When P2O5 in P63/mmc is calculated with HSE06+D3, the calculated band gap is 3.12 eV. In the lab, P2O5 (amorphous) shows an optical gap of 8.6 eV (UV absorption edge). When trigonal KYZnCl6 in P312 is calculated with PBEsol, the calculated band gap is 4.26 eV.